compound  symmetry  case  theory  calculated widest gap near the Fermi level [eV]  calculated gap between filled and empty levels [eV]  expt.
monoclinic GeSiN₂O  No. 7  Se-on-O substitution (next to 1 Ge and 1 Si), 1 of 8 replaced  DD-r²SCANH  4.674  4.674  -
MgCu2SnSe4  I-4  Ga substituting for Sn, 1 in 4  r²SCAN  0.386  0.000  -
orthorhombic calcium metastannate (CaSnO₃)  No. 62  S-on-O substitution (next to 2 Ca and 2 Sn), 1 of 24 replaced  PBE0-1/3  4.780  4.780  undoped CaSnO3 (orthorhombic perovskite, Pnma): band gap 4.4 eV
titanite-type CaGe₂O₅  No. 15  Ni-on-Ge substitution (6-fold site), 1 of 8 replaced  DD-r²SCANH  3.800  3.800  -